Q: What does SG4 give for the Ni-Pt-Cu-Al compound Ni2PtCu4Al3 (space group P3m1, trigonal)?
A: The volume is 13.7 A^3/atom.

Q: What does HSE06 give for La1 N2 O1 Ta1 (space group Fmmm, orthorhombic) (Fmmm symmetry prior to relaxation)?
A: The volume is 13.0 A^3/atom.